DFT results

At the r²SCAN+rVV10 level, Pt on Mo's site in free-standing monolayer 2H-MoS2 shows a q at EF = E_VBM + Eg/2 of 0.00 e.